Simulation summary

1. MnAu9Ag2 (space group #123): PBEsol+DMFT (remark: not the ground state) largest long-lived d-shell local moment in the paramagnetic state 3.984 μB, maximum equal-time d-shell moment 4.060 μB
2. Sc2Mn2Ga2C(100) surface (space group #12), film thickness 4.3 Å: PBEsol+DMFT largest long-lived d-shell local moment in the paramagnetic state 3.782 μB, maximum equal-time d-shell moment 3.889 μB
3. CaPdNiP2(100) surface (space group #119), film thickness 4.0 Å: PBEsol+DMFT largest long-lived d-shell local moment in the paramagnetic state 0.048 μB, maximum equal-time d-shell moment 0.955 μB, effective mass enhancement 1.113
4. MnNi5(010) surface (space group #65), film thickness 10.5 Å: PBEsol+DMFT largest long-lived d-shell local moment in the paramagnetic state 3.294 μB, maximum equal-time d-shell moment 3.507 μB